Calculated properties

Q: What does TASK give for N vacancy close to the GaN(0001)/HfO2 interface (HfO2/GaN interface 1, gallium-polar (0001) orientation of the GaN, 1.5 Å into the GaN) (remark: one site in one model; a metastable level in HSE06; the defect moves or rebonds away from this site; includes a wider rearrangement of the stack; the same calculation in HSE06 missed its lab check)?
A: The (+3/+2) charge transition level above the VBM of GaN is 1.19 eV and the (+2/+1) charge transition level above the VBM of GaN is 1.09 eV.

Q: What does r2SCAN give for the oxygen vacancy with an added nitrogen atom near the interface of Al2O3 deposited on GaN(0001) (1.1 Å into amorphous Al2O3 from interface 2 (N face, (000-1), of GaN)) (remark: one site in one model; one charge is only metastable; the same calculation in HSE06 missed its lab check)?
A: The (+1/0) charge transition level above the VBM of GaN is -0.13 eV.